Calculated properties

Formula & Case & Functional & Remark & ΔEB(Zn 1s, initial state) with respect to the pristine-film Zn average [eV] & Initial-state Zn 1s core-level binding energy shift relative to the same atom in the defect-free structure [eV] \\
\hline
amorphous indium zinc oxide with an atomic In:Zn ratio of 1:5 & Zn atom (bonded to 4 O; 3.37 Å from the defect) at an O vacancy (charge 0; the missing O was bonded to 1 In and 3 Zn; nearest metals Zn at 1.7 Å, Zn at 1.9 Å, Zn at 2.0 Å, In at 2.6 Å and Zn at 3.1 Å) & r²SCAN & not checked against measurements; a learned potential made the glass; it may ionize in a larger cell; with the core hole its sign may differ & -0.40 & -0.09 \\
amorphous Ga-Zn oxide (Ga:Zn = 1:2) & Zn atom (bonded to 4 O; 3.19 Å from the defect) at interstitial H (charge +1; as a hydroxyl; nearest metals Zn at 2.4 Å, Zn at 2.5 Å, Zn at 2.6 Å, Zn at 3.2 Å and Zn at 3.2 Å) & r²SCAN & not checked against measurements; a learned potential made the glass; without the cell's charged background, about 0.2 eV higher per unit of positive charge; with the core hole its sign may differ & 0.22 & 0.08 \\
amorphous gallium zinc oxide with an atomic Ga:Zn ratio of 1:1 & Zn atom (bonded to 5 O and 1 H; to 4 O without the defect; 1.80 Å from the defect) at interstitial H (charge -1; as H on metal; nearest metals Zn at 1.6 Å, Zn at 1.8 Å, Ga at 3.1 Å, Ga at 3.2 Å and Zn at 3.3 Å) & r²SCAN & not checked against measurements; a learned potential made the glass; usually not the lowest form at this charge; without the cell's charged background, about 0.2 eV higher per unit of positive charge; with the core hole its sign may differ & 0.20 & 0.10 \\
amorphous 1:3:6 indium-gallium-zinc oxide & Zn atom (neighbours O at 1.98, 2.00 and 2.05 Å; H at 1.62 Å; nearest metal Zn at 3.00 Å; 1.62 Å from the defect) at an O vacancy with one H 2.9 Å away (charge -1; as H on metal; the missing O was bonded to 1 Ga and 2 Zn; the metals nearest to the vacant site are Ga at 1.5 Å, Zn at 1.7 Å, Zn at 1.8 Å, Zn at 2.7 Å and Ga at 3.3 Å) & r²SCAN & not checked against measurements; a learned potential made the glass; metals trap two of the electrons, and in HSE06 such forms are almost never as stable as charge +1; without the cell's charged background, about 0.2 eV higher per unit of positive charge; with the core hole its sign may differ & 0.26 & -0.35 \\